As measured, CrSe (P63/mmc) has a density of 6.1 g/cm³. DFT (PBE) predicts that wurtzite chromium monoselenide has a density of 4.442 g/cm3, a mean nearest-neighbour distance of 2.514 Å, a lattice parameter a of 4.066 Å, a cell parameter along the c axis of 6.840 Å and a minimum Cr–neighbor distance d_min of 2.514 Å.